formula & case & theory & remark & result \\
\hline
amorphous SiO2 with 4.1 OH per nm² & Mo(CO)6 adsorbed on a full inhibitor layer of octylphosphonic acid (bound by OctPO3H2 + OH* → PC8H18O3* + H2O; 4.1 per nm²), less one molecule per cell,, 1.45 nm² cell & transition-state theory on optB88-vdW//r2SCAN+rVV10 & not checked against measurements; one patch of a glass that a learned potential made; the reference layer relaxed to a lower form; the slab has a lower form; with estimated vibrations & Arrhenius Ea for molecular desorption at 250 °C 0.59 eV; base-10 logarithm of the rate constant for desorption of the intact molecule in s⁻¹ at 150 °C 9.4; base-10 logarithm of the rate constant for desorption of the intact molecule in s⁻¹ at 250 °C 10.7; base-10 logarithm of the rate constant for desorption of the intact molecule in s⁻¹ at 350 °C 11.6 \\
amorphous HfO2 with 6.7 OH per nm² & tetrakis(dimethylamido)hafnium adsorbed on a full inhibitor layer of butanoic acid (bound by nPrCOOH + OH* → C4H7O2* + H2O; 5.0 per nm²), less one molecule per cell,, 1.19 nm² cell & transition-state theory on ωB97M-V//r2SCAN+rVV10 & not checked against measurements; one patch of a glass that a learned potential made; with estimated vibrations & Arrhenius Ea for molecular desorption at 250 °C 0.89 eV; base-10 logarithm of the rate constant for desorption of the intact molecule in s⁻¹ at 150 °C 8.5; base-10 logarithm of the rate constant for desorption of the intact molecule in s⁻¹ at 250 °C 10.6; base-10 logarithm of the rate constant for desorption of the intact molecule in s⁻¹ at 350 °C 11.9 \\
TiN(100) (clean surface) & bis(acetylacetonato)dicarbonylruthenium adsorbed on a full inhibitor layer of aniline (bound by aniline → C6H6N* + ½ H2; 4.5 per nm²), less one molecule per cell,, 1.78 nm² cell & transition-state theory on r2SCAN+rVV10 & not checked against measurements; with estimated vibrations & Arrhenius Ea for molecular desorption at 250 °C 0.74 eV; log10 of the pre-exponential for desorption of the adsorbed molecule without reaction, in s⁻¹, at 250 °C 18.7; base-10 logarithm of the rate constant for desorption of the intact molecule in s⁻¹ at 150 °C 9.8; base-10 logarithm of the rate constant for desorption of the intact molecule in s⁻¹ at 250 °C 11.5; base-10 logarithm of the rate constant for desorption of the intact molecule in s⁻¹ at 350 °C 12.7 \\
bare Ru(0001) & bis(cyclopentadienyl)dimethylhafnium adsorbed on a full inhibitor layer of bis(dimethylamino)dimethylsilane (bound by SiMe2(NMe2)2 → SiC6H17N2* + ½ H2; 1.9 per nm²), 1.57 nm² cell & transition-state theory on optB88-vdW//r2SCAN+rVV10 & not checked against measurements; with estimated vibrations & Arrhenius Ea for molecular desorption at 250 °C 0.70 eV; base-10 logarithm of the rate constant for desorption of the intact molecule in s⁻¹ at 150 °C 9.5; base-10 logarithm of the rate constant for desorption of the intact molecule in s⁻¹ at 250 °C 11.1; base-10 logarithm of the rate constant for desorption of the intact molecule in s⁻¹ at 350 °C 12.1 \\